AM05 gives orthorhombic Fe2Pt3PdNi2 in Cmmm a density of states within about 0.4 eV of the Fermi level of 0.993 states/eV per atom, a spin polarisation near the Fermi level of -49.12 % and a largest spin moment on one atom of 3.181 μB.

AM05 predicts that hexagonal W4MoN5 in P-6m2 has a density of states within about 0.4 eV of the Fermi level of 0.532 states/eV per atom.

DFT (LDA) predicts that an indium-for-germanium substitution (site 4 of 5) in trigonal Ge5Si2C in P3m1 (with 5% indium) has a density of states within about 0.4 eV of the Fermi level of 0.115 states/eV per atom.

DFT-PBE gives a palladium-for-cobalt substitution in tetragonal YCoGa5 in P4/mmm (1 in every 4 substituted) a density of states within about 0.4 eV of the Fermi level of 0.354 states/eV per atom.

DFT-PBEsol predicts that hexagonal HfOs2 in P6_3/mmc has a density of states within about 0.4 eV of the Fermi level of 0.892 states/eV per atom.

DFT-r2SCAN gives Mn substituting for Ru in RuCuAl4 in P4/nmm (1 in 4) a density of states within about 0.4 eV of the Fermi level of 0.434 states/eV per atom, a spin polarisation near the Fermi level of -9.92 % and a largest spin moment on one atom of 3.347 μB.

DFT (LDA) predicts that a manganese-for-cobalt substitution in orthorhombic CoNiB in Ima2 (with 12.5% manganese) has a density of states within about 0.4 eV of the Fermi level of 1.013 states/eV per atom, a spin polarisation near the Fermi level of -17.23 %, a net spin moment of the cell of 5.843 μB and a largest spin moment on one atom of 2.427 μB.

optB88-vdW gives orthorhombic WVS3Te in Pmn2_1 (remark: doubtful) a density of states within about 0.4 eV of the Fermi level of 0.483 states/eV per atom.

optB88-vdW gives orthorhombic CoNi2S4 in Fddd a density of states within about 0.4 eV of the Fermi level of 0.503 states/eV per atom.

DFT-PBEsol gives Hf3AlC in Cmcm a density of states within about 0.4 eV of the Fermi level of 0.569 states/eV per atom.

DFT-PBE predicts that a zirconium-for-hafnium substitution in trigonal HfWCN in P3m1 (1 in every 9 substituted) has a density of states within about 0.4 eV of the Fermi level of 0.388 states/eV per atom.

DFT-PBEsol gives a molybdenum-for-zirconium substitution in orthorhombic HfZrTi2N4 in Pmmm (1 in every 4 substituted) a density of states within about 0.4 eV of the Fermi level of 0.388 states/eV per atom.

PBE+D3(BJ) predicts that hexagonal Si2CGe in P6_3mc has a density of states within about 0.4 eV of the Fermi level of 0.198 states/eV per atom.

LAK gives HfZrNb2W2 in Pmma (remark: doubtful) a density of states within about 0.4 eV of the Fermi level of 0.812 states/eV per atom.

DFT-r2SCAN predicts that monoclinic HfTiSi4 in P2_1/m has a density of states within about 0.4 eV of the Fermi level of 0.242 states/eV per atom.

DFT-PBEsol predicts that tetragonal Ru2RhCoAl4 in P4/mmm has a density of states within about 0.4 eV of the Fermi level of 0.479 states/eV per atom.